First-principles data

GGA-PBEsol run on NbAl3 (I4/mmm), on the lattice of MoAl3 finished: mean distance to the nearest neighbour = 2.670 Å, mean distance from the Nb site to its 12 nearest neighbours = 2.762 Å
SevenNet-0 (machine-learned potential) run on Sc2YLaO6 (R32) finished: energy of formation = -3.5 eV/atom
CHGNet 0.3.0+D3(BJ) (machine-learned potential) run on YKS2 (R-3m) (remark: without LO-TO splitting) finished: top optical phonon = 242 cm-1
PET-OMAD-S (machine-learned potential) run on aluminum diboride (P6/mmm) finished: volume = 8 Å³/atom